## Li6Mn5O12 (P-31m)
r²SCAN+U results
E_f: -2.06 eV/atom